DFT results

Task: estimate the r2SCAN+rVV10 result for the band of the torsion of OH bonded to Si (2 modes per cell) at the reacting site after the step O-H* + MoCl5 → O-MoCl4* + HCl on hydroxylated α-cristobalite SiO2(101) (single silanols, 4.9 OH/nm²) (simulation cell of 1.6 nm²) (remark: not checked against measurements; the product may have lower forms; less sure, as it couples to atoms that were held).
Answer: out-of-plane IR intensity per cell 6.6 km/mol